Simulation summary

Calculations on a surface In atom (bonded to 4 O; 4.2 Å below the adsorbate-free surface's top heavy atom) beside reacted F2 (split into F (on Ga and Zn) and F (on Zn)) on bare a-InGaZnO4 (coverage 0.86 per nm²) with r2SCAN on r2SCAN+rVV10 geometries (remark: one small patch, and a learned potential made the glass; other products may be lower) yield a Bader charge on In in the ground state of 1.91 e and a q_Bader(In) with the core hole (hole charge included) of 2.30 e.

Calculations on the N_O-W_In associate in c-diindium trioxide (charge +2, on the In site with 6 O at 2.13 to 2.23 Å) with r²SCAN yield a Bader effective charge of an individual In atom at a distance of 3.9 Å from the defect center of 1.94 e and a Bader effective charge of an individual In atom at a distance of 4.3 Å from the defect center of 1.93 e.

With r²SCAN, we obtain for the O_P-H_i associate in zinc-blende indium monophosphide (charge +2) a ⟨q_Bader⟩ over 2 In atoms at 2.4 Å from the defect centre of 0.96 e, a Bader effective charge of an individual In atom at a distance of 2.9 Å from the defect center of 0.81 e, a ⟨q_Bader⟩ over 2 P atoms at 3.3 Å from the defect centre of -0.83 e, a Bader effective charge of an individual P atom at a distance of 3.4 Å from the defect center of -0.83 e, a Bader effective charge of an individual In atom at a distance of 3.9 Å from the defect center of 0.83 e and a ⟨q_Bader⟩ over 2 In atoms at 4.0 Å from the defect centre of 0.83 e.